DFT results

| crystal | space group | functional | ΔE_mix vs. R-3m RbIBr₂ and R-3m RbICl₂ [meV atom⁻¹] |
|---|---|---|---|
| RbIBrCl | R3m, rhombohedral | PET-MAD-S 1.6 (machine-learned potential) | 3.572 |